According to r2SCAN+rVV10, orthorhombic In5S5Br (Pmn21) has a magnetic moment per atom of 0.00 μB per atom.
At the r²SCAN level, Ta5Ru3 (R-3m) shows a magnetic moment per atom of 0.00 μB per atom.
At the HSE06 level, Sn7GeO16 (Immm) shows a magnetic moment per atom of 0.00 μB per atom.
At the r²SCAN level, hexagonal strontium digallide (P6/mmm) shows a magnetic moment per atom of 0.00 μB per atom.
According to HSE06, orthorhombic RhIr2 (Pnma) has a magnetic moment per atom of 0.00 μB per atom.
According to r2SCAN+rVV10, cubic NaBiTeSe (F-43m) has a magnetic moment per atom of 0.00 μB per atom.
According to HSE06, hexagonal IrBO3 (P6322) has a magnetic moment per atom of 0.00 μB per atom.
According to HSE06, monoclinic Al(SeO4)F (C2/c) has a magnetic moment per atom of 0.00 μB per atom.
At the r2SCAN+rVV10 level, monoclinic Rb2PdGe2Cl12 (C2/m) shows a magnetic moment per atom of 0.00 μB per atom.
According to r²SCAN, orthorhombic RuBe3 (Pmma) has a magnetic moment per atom of 0.00 μB per atom.
At the r²SCAN level, tetragonal Cr3N2 (I4/mmm) shows a magnetic moment per atom of 0.41 μB per atom.
According to r²SCAN, rhombohedral Mg5Sn3(CN2)2N6 (R-3m) has a magnetic moment per atom of 0.00 μB per atom.
At the PBEsol level, BaBiSb (P-6m2) shows a magnetic moment per atom of 0.00 μB per atom.
According to r²SCAN, orthorhombic MgAgAl (Cmcm) has a magnetic moment per atom of 0.00 μB per atom.
According to r2SCAN+rVV10, K2ZnTe2 (Ibam) has a magnetic moment per atom of 0.00 μB per atom.
At the r²SCAN level, rhombohedral Pd4Be7Si (R-3m) shows a magnetic moment per atom of 0.00 μB per atom.
According to r²SCAN, orthorhombic perovskite yttrium scandate has a magnetic moment per atom of 0.00 μB per atom.
At the r2SCAN+U+rVV10 level, monoclinic strontium nickelate (C2/c) shows a magnetic moment per atom of 0.00 μB per atom.
At the r²SCAN level, trigonal Cu3SeS2 (P-3m1) shows a magnetic moment per atom of 0.00 μB per atom.
At the r²SCAN level, Zr2MoC3 (P63/mmc) shows a magnetic moment per atom of 0.00 μB per atom.
At the r²SCAN level, HgHfF6 (R-3) shows a magnetic moment per atom of 0.00 μB per atom.
According to r²SCAN, trigonal Ca2Al3Zr14N19 (P3m1) has a magnetic moment per atom of 0.00 μB per atom.
At the r²SCAN level, VN (P63mc) shows a magnetic moment per atom of 0.00 μB per atom.
According to r2SCAN+rVV10, trigonal LiIrSe2 (P-3m1) has a magnetic moment per atom of 0.00 μB per atom.